Computed values

Formula & Symmetry & Case & Functional & Remark & Result & measured \\
\hline
CrHfCN & Cm & - & MACE-MPA-0 (machine-learned potential) & - & G$_{VRH}$ 121.4 GPa; Young's modulus E in the Hill approximation 310.7 GPa; maximum zone-centre vibrational frequency of the computational cell 526.5 cm⁻¹; Hill-averaged Poisson ratio 0.280; polycrystalline longitudinal sound velocity 6.105 km/s; shear sound speed (polycrystalline) 3.376 km/s & - \\
Bi$_2$Te$_3$ & R$\bar{3}$m & -1.5% biaxial strain in the (0001) plane & LDA & doubtful: the gap is so narrow that the bands may be inverted & m$_e$* 0.08 mₑ & unstrained Bi2Te3 (tetradymite, R-3m): electron mass = 0.58 m_e (density-of-states) \\